Calculated properties

Calculations on BeCdSn2Sb4 [No. 82] with PBEsol yield an atomic volume of 30.7 Å^3/atom.